C₁₄H₈Fe₂N₆O₄S₄ (P1̄), 2 GPa
functional: SCAN
net spin moment: 0.05 Bohr magnetons per atom

Ca₂AgBiSe₄ (P2/m)
functional: AM05
remark: doubtful
electron effective mass m*: 0.21 m_e

3R-tungsten(IV) sulfide (R3m)
functional: r2SCAN+D3(BJ)
electron effective mass m*: 0.57 m_e

Li₃PO₄ (lithium orthophosphate) (P4̄3m)
functional: RPA@r2SCAN
enthalpy of formation: -2.56 eV/atom
experiment: Li3PO4 (orthorhombic): formation enthalpy -2092 kJ/mol

Y₂CoNi₄Sn₃ (P4̄m2)
functional: r2SCAN
density of states within about 0.2 eV of the Fermi energy: 0.685 states/eV per atom
electron spin polarization in an energy window around E_F: -12.49 %
highest spin moment of any atom: 2.005 Bohr magnetons

Ta₂W₄Mo (R3̄m), -2.4% axial strain in the [0001] direction
functional: PET-OMat-S (machine-learned potential)
cell volume per atom: 16.5 Å³ per atom

SrCuMnGe₂ (F222), F222-type ordering
functional: PBEsol+DMFT
remark: not the ground state
largest screened d-shell local moment in the paramagnetic phase: 2.881 Bohr magnetons
maximum short-time (τ = 0) d-shell moment: 3.198 Bohr magnetons

Cu₂CdPbTe₄ (I4̄2m)
functional: PET-OMat-S (machine-learned potential)
second-order elastic constant C44: 18.00 GPa
ν_VRH: 0.355
longitudinal wave speed c_L in a polycrystal: 3.090 km s⁻¹
polycrystalline transverse sound velocity: 1.466 km s⁻¹
elastic Debye temperature θ_D: 154.8 K